DFT results

AM05 predicts that HfTiCu2Ge4 in P4mm has a N(E) within ~0.4 eV of EF of 0.409 states/eV per atom.
r2SCAN meta-GGA predicts that intermetallic Ba4PdAg3 in Pmm2 has a N(E) within ~0.4 eV of EF of 0.671 states/eV per atom.
HSE06 hybrid DFT gives Ag on the Ir site in iridium germanide IrGe4 in P3121 (1-in-6 replacement) a N(E) within ~0.4 eV of EF of 0.176 states/eV per atom.
DFT (PBEsol) predicts that Nb substituting for V (site 1 of 2) in V3Cr5 in Cmmm (1 in 12) has a N(E) within ~0.4 eV of EF of 0.754 states/eV per atom.
optB86b-vdW gives the silver palladium indium antimonide AgPd5InSb in I4mm a N(E) within ~0.4 eV of EF of 0.443 states/eV per atom.
HSE06 hybrid DFT predicts that neutral interstitial Te in La2PTe in R3m (28-atom supercell) has a N(E) within ~0.4 eV of EF of 0.361 states/eV per atom.
optB88-vdW gives Si3C2Ge in C222 a N(E) within ~0.4 eV of EF of 0.111 states/eV per atom.
r²SCAN+D3(BJ)+SOC gives Si substituting for Ge (site 2 of 5) in Sn2Ge5 in P-1 (1 in 20) a N(E) within ~0.4 eV of EF of 0.056 states/eV per atom.